alpha-Al₂O₃ in R3̄c, complex formed by a Cl atom occupying an O lattice site and a Si atom occupying an Al lattice site, charge +1, spin 1/2, about C1 symmetry, nucleus: Cl with 3 Al at 2.12 to 2.23 Å and 1 Si at 2.38 Å, part of the defect, 2.38 Å from the atom with the most spin | HSE06 (remark: this charge is never the stable one; the isotropic part lacks core polarization; in a test radical the isotropic part was over 25% off the all-electron value) | Fermi contact term for ³⁵Cl: 72.2 MHz | axial part b of the chlorine-35 hyperfine interaction (where A∥ = a + 2b): 10.9 MHz